[r²SCAN] (130)-oriented Zn5Rh8B4 surface (space group Cmmm), Zn termination above Zn and Rh and, on the other side, B termination above B and Rh: mean surface energy = 1.90 J/m², mean tensile surface stress averaged over directions = 1.1 N/m